B19 AuTi, (100) facet, 9.2 Å thick film / r²SCAN / work function: 4.29 eV
Sn3FeLa (No. 107), (100) facet, 9.3 Å thick film / vdW-DF2 / work function: 4.31 eV
TiS2, Ta substituting for Ti in a sheet, 11.1% Ta / GGA-PBEsol / work function: 5.65 eV
Mn4AlC2As (P-6m2), (11-20) surface, 4.4 Å film / r²SCAN (remark: doubtful: the cells may be in different spin or electronic states, so their differences needn't come from the stated change) / work function: 4.60 eV
Ag2Te3 (No. 71), (010) facet, 8.7 Å thick film / HISS (remark: doubtful) / work function: 3.82 eV
LaScSe2 (R-3m), (11-20) surface, 4.0 Å film / HSE / work function: 2.65 eV
SnPtLu (No. 189), (10-10) facet, 6.4 Å thick film / HSE / work function: 3.51 eV
FeBa3Sb2O6 (No. 164), (10-10) facet, 5.0 Å thick film / r²SCAN (remark: not the ground state) / work function: 3.58 eV
RuV8 (No. 139), (101) facet, 5.6 Å thick film / HSE / work function: 3.76 eV
ScY2Mg (No. 123), (110) facet, 5.0 Å thick film / r²SCAN / work function: 3.01 eV
Sn2In3Mg (No. 65), (010) facet, 21.4 Å thick film / HISS / work function: 4.22 eV
PtY2Si (No. 11), (001) facet, 7.3 Å thick film / r²SCAN (remark: doubtful) / work function: 2.50 eV